compound	symmetry	case	method	remark	result
indium zinc oxide (amorphous, 1 In per 5 Zn)	-	O atom (bonded to 3 In and 1 Zn; 3.87 Å from the defect) at an O vacancy holding two H (charge +2; as one H on metal and a hydroxyl; the missing O was bonded to 2 In and 2 Zn; nearest metals Zn at 1.9 Å, Zn at 1.9 Å, In at 2.6 Å, In at 2.9 Å and Zn at 3.3 Å)	HSE06 on r²SCAN geometries	such values missed their lab check; a learned potential made the glass	C_Q(¹⁷O) -2.59 MHz
(0001) surface of β-Si3N4 with 6.0 F/nm² and 6.0 NH/nm²	-	Al atom (bonded to 3 Cl, and to F of the surface) of intact adsorbed AlCl3, adsorbed at an areal density of 0.67/nm²	HSE06 ΔSCF on r²SCAN+rVV10 geometries	not checked against measurements	ΔEB(Al 2p3/2) relative to Al bound to 3 Cl in AlCl3(g) -1.68 eV
amorphous multicomponent oxide with In, Ga and Zn cations in a mole ratio of 5:1:6	-	In atom (bonded to 5 O; 3.17 Å from the defect) at interstitial H (charge -1; as a hydroxyl; nearest metals Zn at 2.2 Å, Zn at 2.4 Å, In at 2.5 Å, Zn at 2.7 Å and In at 2.7 Å)	HSE06 on r²SCAN geometries	such values missed their lab check, which had only other elements; a learned potential made the glass; it may ionize in a larger cell; metals trap two of the electrons, and in HSE06 such forms are almost never as stable as charge +1	¹¹⁵In quadrupole coupling C_Q (eQV_zz/h) -247 MHz
NiAl (nickel monoaluminide)	Pm-3m, #221	hafnium atoms randomly occupying aluminum lattice sites, Al-site fraction 6%, overall site fraction 2.8/100, no phonons, direction-averaged	LDA + Kubo-Greenwood on PBEsol geometries	-	residual resistivity ρ0 21.0 μΩ-cm; residual resistivity per unit defect concentration 7.4 μΩ cm per % of sites
rhombohedral LAO	R-3c, #167	W_Al center, atoms exchanged with reservoirs of the pure elements	hybrid DFT (HSE06)	a hybrid suits this metal reservoir poorly; not checked against measurements	defect formation energy at mid-gap 3.71 eV; stable charge state q at midgap EF 3 e; ΔEf(q = +3) with the Fermi energy at the VBM -4.51 eV; ΔEf(q = +2) with the Fermi energy at the VBM -1.55 eV; ΔEf(q = +1) with the Fermi energy at the VBM 1.95 eV; ΔEf(q = 0) with the Fermi energy at the VBM 5.99 eV
NiSi	Pnma	randomly placed Cl atoms on Si sites, 3.1 per 100 lattice sites, or 6% of the Si sites, atoms at rest, averaged over directions	LDA + Kubo-Greenwood on PBEsol geometries	-	residual resistivity ρ0 79.6 μΩ-cm; residual resistivity per unit defect concentration 25 μΩ cm per % of sites
amorphous In-Zn oxide (In:Zn = 1:3)	-	O atom (bonded to 1 In and 3 Zn; 3.39 Å from the defect) at an O vacancy with one H 3.7 Å away (charge -1; as H on metal; the missing O was bonded to 4 Zn; the metals nearest to the vacant site are Zn at 1.3 Å, Zn at 1.7 Å, Zn at 1.7 Å, Zn at 2.8 Å and In at 3.3 Å)	DFT (r2SCAN)	such values missed their lab check; a learned potential made the glass; it may ionize in a larger cell; metals trap two of the electrons, and in HSE06 such forms are almost never as stable as charge +1; includes a lasting rearrangement of the glass	C_Q(¹⁷O) 1.42 MHz; asymmetry parameter η of the electric field gradient tensor 0.55
conversion of 5 gaseous Ti(N(CH3)2)4 and 3 gaseous SiH3CH3 into solid Ti5Si3, 20 gaseous CH3NCH2, 13 gaseous H2 and 3 gaseous CH4	-	-	r²SCAN+rVV10//rev-vdW-DF2	this method missed its lab check, putting depositions too far uphill	ΔE_elec of reaction 28.44 eV; ΔG_rxn (200 °C, each gas at 1 bar) 6.90 eV; ΔG_rxn (300 °C, each gas at 1 bar) 3.10 eV; ΔG_rxn (400 °C, each gas at 1 bar) -0.72 eV